DFT results

At the r2SCAN level, HfZrI8 (P-1) shows an E$_{form}$ of -1.1 eV per atom.
According to G0W0 with spin-orbit coupling, MoO3 (Ama2) has a computed band-gap energy of 4.1 eV. Experimentally, MoO3 (Pnma) has a band gap of 2.9 eV (direct).